DFT results

When FeCo$_{6}$Ga$_{3}$ [P2$_{1}$/m, No. 11] (ε_[100] = +3%, uniaxial) is calculated with PBEsol, the magnetization M is 0.92 μB/atom. We ran HSE12s on Co2PdPtMn8 [C2/m] (on the lattice of Co2PdPtNi8) and found that its magnetization M is 2.93 μB/atom.